Computed values

HSE06 on r2SCAN geometries gives a metal with a share of the trapped electrons at an O vacancy holding one H (charge -1; with two electrons trapped on metals) in low-density a-InGaZnO4 model with ρ = 4.75 g·cm⁻³ (remark: such values missed their lab check; a learned potential made the glass; some sites may ionize in a larger cell; some sites aren't minima in HSE06; most sites are probably less stable than at charge +1) an average magnitude of C_Q(⁷¹Ga) over 5 such Ga sites of 24.9 MHz, a min abs(C_Q) of ⁷¹Ga for 5 sites with Ga as that atom of 10.1 MHz, a ⁷¹Ga QCC magnitude (C_Q), max. of 5 sites where the metal is Ga of 53.2 MHz and a ⁷¹Ga NMR C_Q magnitude spread (1σ, 5 sites where that atom is Ga) of 17.8 MHz.